First-principles data

| formula | case | theory | remark | result |
|---|---|---|---|---|
| Pca2_1 HfO2 (001) slab in vacuum (6 cation layers) | c as the polar axis, biaxial strain of +1.5%, OH⁻/H⁺ adsorbed on the positive/negative polar surfaces, 1 each per 27 Å² | HSE06 on r2SCAN+rVV10 geometries | not checked against measurements | surface energy (mean of both faces, relative to the equally strained crystal and free H2O at 0 K) 1.26 J/m2; energy relative to the bulk monoclinic (P21/c) phase without strain and free H2O at 0 K 446.4 meV per cation; energy of the equally strained crystal that it was cut from relative to the bulk monoclinic (P21/c) phase without strain 92.4 meV per cation |
| Pca2_1 Hf0.5Zr0.5O2 (001) slab in vacuum (2 cation layers) | 1 × (F⁻ adsorbate on the positive side, substitutional F at an O site on the negative side) per 26 Å² cell, Hf and Zr occupying alternate planes, polar along c | one-shot HSE06 on r2SCAN+rVV10 orbitals and geometries | not checked against measurements; it may have no barrier to the lower form; only metastable | surface energy (mean of both faces, relative to the crystal and free HF and H2O at 0 K) 0.85 J/m2; energy relative to the bulk monoclinic (P21/c) phase and free HF and H2O at 0 K 772.1 meV per cation |
| a free-standing (001) film of 6 cation layers cut from polar orthorhombic (Pca21) ZrO2 | polar axis c, with 4 H2O taken up on each face and 1 × (H⁺ taken off on the positive face and H⁺ added on the negative face) per 27 Å² cell | r2SCAN+rVV10 | not checked against measurements | surface energy (mean of both faces, relative to the crystal and free H2O at 0 K) -1.06 J/m2; energy relative to the bulk monoclinic (P21/c) phase and free H2O at 0 K -258.9 meV per cation; energy of the crystal that it was cut from relative to the bulk monoclinic (P21/c) phase 34.8 meV per cation |